Simulation summary

HSE06 hybrid DFT run on KRbLaYTe4 (P2/m) (remark: doubtful: it includes the strain energy of another functional's geometry) finished: mixing enthalpy with respect to P2/m Rb2LaYTe4 and P2/m K2LaYTe4 = 6.275 meV/atom